Calculations on orthorhombic Zn₂MgSrH₇F in #38 with optB86b-vdW (remark: doubtful: it includes the strain energy of another functional's geometry) yield an energy of mixing ΔE_mix (reference states: SrMgZn₂F₈ and SrMgZn₂H₈, both in space group Cmmm) of -13.56 meV per atom.